DFT results

With PET-OMAD-S (machine-learned potential), we obtain for Cd3S2Te (P63mc) a formation energy from the elements of -0.51 eV/atom. Calculations on ordered Mg0.5Zn0.5S0.75Te0.25 (P3m1) with LDA yield a formation energy from the elements of -0.95 eV/atom. With vdW-DF3-opt2, we obtain for ZrSn2S5Se (P3m1) a formation energy from the elements of -0.89 eV/atom. Calculations on Cs2CaMgP2 (P-4m2) with PET-MAD-S 1.6 (machine-learned potential) yield a formation energy from the elements of -0.88 eV/atom. With r2SCAN, we obtain for ordered Mg2Sn0.5Ge0.5O4 (F-43m) a formation energy from the elements of -2.56 eV/atom. Calculations on ordered Zr0.5Ti0.5V5 (C2/m) with optB88-vdW (remark: doubtful: it includes the strain energy of another functional's geometry) yield a formation energy from the elements of 0.08 eV/atom. Calculations on NiAsSe (Pmn21) with r2SCAN yield a formation energy from the elements of -0.32 eV/atom. Calculations on antiperovskite Co3MgC with HSE06 (remark: doubtful) yield a formation energy from the elements of 0.06 eV/atom. Calculations on Ga4BNP4 (R3m) with HSE06 yield a formation energy from the elements of -0.25 eV/atom. With r2SCAN, we obtain for ordered SrSnAs0.25P0.75 (Cm) a formation energy from the elements of -0.70 eV/atom. Calculations on ordered Sn0.25Ge0.625Si0.125 (P3m1) with MS2 (remark: doubtful: it includes the strain energy of another functional's geometry) yield a formation energy from the elements of 0.09 eV/atom. Calculations on ordered In0.6Al0.4As0.2Sb0.8 (R3m) with r2SCAN+SOC yield a formation energy from the elements of -0.28 eV/atom. With MACE-MPA-0 (machine-learned potential), we obtain for Pb2TeSe6 (C2/m) a formation energy from the elements of -0.16 eV/atom. With PET-OMAD-S (machine-learned potential), we obtain for Hf3CN2 (I4/mmm) a formation energy from the elements of -1.69 eV/atom. With PET-OMat-S (machine-learned potential), we obtain for intermetallic ScPdCoIn (F-43m) a formation energy from the elements of -0.50 eV/atom. With vdW-DF3-opt2, we obtain for the strontium lanthanum copper arsenide SrLaCu2As2 (P-3m1) a formation energy from the elements of -0.89 eV/atom. Calculations on ordered Zr0.5Ti3.5CN (Imm2) with LDA (remark: doubtful: it includes the strain energy of another functional's geometry) yield a formation energy from the elements of -1.12 eV/atom. Calculations on Ti2GeN (R-3m) with vdW-DF3-opt2 yield a formation energy from the elements of -1.28 eV/atom. Calculations on intermetallic TaNbRu3 (Cmcm) with LDA yield a formation energy from the elements of -0.13 eV/atom. Calculations on ordered GaP0.5As0.5 (C2/m) with PBEsol+D3(BJ) (remark: doubtful: it includes the strain energy of another functional's geometry) yield a formation energy from the elements of -0.18 eV/atom. Calculations on YFeO3 (R-3c) with HSE06 (remark: doubtful: it includes the strain energy of another functional's geometry) yield a formation energy from the elements of -2.66 eV/atom. With MS-PBEl, we obtain for intermetallic MoIr2CuAl4 (P4mm) (remark: doubtful: it includes the strain energy of another functional's geometry) a formation energy from the elements of -0.56 eV/atom. With rVV10, we obtain for Hg2C2P3N (P21) a formation energy from the elements of 0.43 eV/atom. With r2SCAN+SOC, we obtain for ordered Ga0.6Al0.4P0.4Sb0.6 (R3m) a formation energy from the elements of -0.35 eV/atom. Calculations on ordered CsSi0.5Ge0.5H3 (Pm) with PBEsol yield a formation energy from the elements of -0.18 eV/atom. Calculations on Sn2Sb2Te5 (P-3m1) with rVV10 yield a formation energy from the elements of -0.20 eV/atom. Calculations on MgZn3O4 (P-4m2) with RPA@r2SCAN yield a formation energy from the elements of -2.02 eV/atom. Calculations on intermetallic Y3Au2Ga (P4/mmm) with r2SCAN+SOC yield a formation energy from the elements of -0.87 eV/atom. Calculations on ordered CsLi2As0.5Sb0.5 (Pmm2) with PET-MAD-S 1.6 (machine-learned potential) yield a formation energy from the elements of -0.71 eV/atom. With optB86b-vdW, we obtain for Os2Se5 (C2/m) (remark: doubtful: it includes the strain energy of another functional's geometry) a formation energy from the elements of 0.20 eV/atom. With optB88-vdW, we obtain for intermetallic YTiAl (P4/nmm) a formation energy from the elements of -0.25 eV/atom. Calculations on Ba5CaSr2Ta4O18 (P-6) with MACE-MPA-0 (machine-learned potential) yield a formation energy from the elements of -3.13 eV/atom.